First-principles data

Q: What does r2SCAN give for an In atom (bonded to 4 O at 2.02 to 2.10 Å) in a-InGaZnO4 obtained at a quenching rate of 270 K ps⁻¹ (non-defective cell, melt-quench realization 6) (remark: such values missed their lab check, which had only other elements; a learned potential made the glass)?
A: The ¹¹⁵In quadrupolar coupling constant C_Q is 217 MHz and the electric field gradient asymmetry parameter is 0.20.